Calculated properties

Calculations on α-stannous selenide in Pnma (+4.5% shear strain between [010] and [100]) with r²SCAN+rVV10 yield a calculated band gap of 0.87 eV. Experiment gives unstrained SnSe (orthorhombic, Pnma) a band gap of 0.9 eV.

Calculations on CdS in R3m (+2.25% biaxial strain in the (0001) plane) with PBEsol yield an energy relative to the unstrained cell of 7.367 meV/atom and a mean in-plane stress, positive in tension of 2.094 GPa.

With PBEsol, we obtain for Ga4GeSb2Se in I-42m a volume of 26.1 Å³/atom.

With AM05, we obtain for In<sub>3</sub>Hg<sub>3</sub>As<sub>2</sub>PSe<sub>3</sub> in Cm (+3% biaxial strain in the (010) plane) an energy relative to the unstrained cell of 15.14 meV/atom and a mean in-plane stress, positive in tension of 2.756 GPa.

Calculations on Sn<sub>4</sub>HfS<sub>6</sub>Se<sub>4</sub> in P3m1 (+0.75% biaxial strain in the (0001) plane) with PET-OMat-S+D3(BJ) (machine-learned potential) yield an energy relative to the unstrained cell of 1.148 meV/atom and a mean in-plane stress, positive in tension of 1.018 GPa.

Calculations on Ga<sub>4</sub>Cu<sub>2</sub>As<sub>2</sub>SeS<sub>3</sub> in C2 with PBEsol yield a bulk modulus of 77 GPa.

Calculations on Rh<sub>4</sub>Sc<sub>4</sub>Te<sub>3</sub>S in P-43m with r²SCAN yield a density of 7.025 g/cm³, a mean distance to the nearest neighbour of 2.668 Å, a lattice constant a of 6.196 Å, a mean distance from Te to its 4 nearest neighbours of 2.698 Å and a mean distance from S to its 4 nearest neighbours of 2.638 Å.

With mBJ, we obtain for Cs<sub>2</sub>SiGeH<sub>6</sub> in Pm a hole mass (harmonic mean over directions) of 1.528 m_e.